Computed values

We ran SOGGA on a neutral Pt vacancy (8-fold site) in YPt3Ga4 [P4/mmm] (32-atom cell, from the pure elements) (remark: doubtful: it includes the strain energy of another functional's geometry) and found that its defect formation enthalpy ΔHf is 2.13 eV.
When neutral antisite Zn on the Mg sublattice (Zn_Mg) in Mg2Cu3Zn [No. 194] (36 atoms per supercell, pure elements as reference) is calculated with DFT-PBEsol, the defect formation enthalpy ΔHf is 0.42 eV.
When substitutional Rh on the Lu site (Rh_Lu) in LuTaO4 [No. 13] (on 1 of 4 sublattice sites) is calculated with rev-vdW-DF2 (remark: doubtful: it includes the strain energy of another functional's geometry), the substitutional energy is 8.51 eV.
When substitutional In on the Ga site (In_Ga) (site 1 of 4) in Ga4AlP3As2 [No. 160] (on 1 of 16 sublattice sites) is calculated with WC (remark: doubtful: it includes the strain energy of another functional's geometry), the substitutional energy is 0.51 eV.